Crystal & Case & Functional & Remark & Result \\
\hline
[Ga(NH2OH)(H2O)5]3+ = [Ga(NH2OH)(OH)(H2O)4]2+ + H+ (aqueous) & ligand, in any protonation state: hydroxylamine & ωB97M-V/SMD//B3LYP-D4 with 12 explicit outer waters & this method missed its lab check; the method's mean absolute error on like measurements is 1.6 log units & −log₁₀ Ka (T = 25 °C) 1.3; standard reaction Gibbs energy at 25 °C 7.7 kJ/mol \\
aqueous deprotonation step [YF4(H2O)3]⁻ → [YF4(OH)(H2O)2]²⁻ + H⁺ & - & r2SCAN-D4/SMD//B3LYP-D4 with no outer waters and a literature proton hydration energy & the same calculation in ωB97M-V/SMD missed its lab check; the method's mean absolute error on like measurements is 4.0 log units & −log₁₀ Ka (T = 25 °C) 16.0 \\
the aqueous equilibrium [ScF(H2O)5]²⁺ ⇌ [ScF(OH)(H2O)4]⁺ + H⁺ & - & PBE0-D3(BJ)/SMD//B3LYP-D4 with no outer waters and a literature proton hydration energy & the same calculation in ωB97M-V/SMD missed its lab check; the method's mean absolute error on like measurements is 4.1 log units & −log₁₀ Ka (T = 25 °C) 3.4 \\
dissociation of [MoO2(C2H3O2)(OH)(H2O)2] into [MoO3(C2H3O2)]⁻, H⁺ and 2 H2O in water & ligand, in any protonation state: acetate & r2SCAN-D4/SMD//B3LYP-D4 with no outer waters and a literature proton hydration energy & the same calculation in ωB97M-V/SMD missed its lab check; the method's mean absolute error on like measurements is 4.0 log units & −log₁₀ Ka (T = 25 °C) -0.1 \\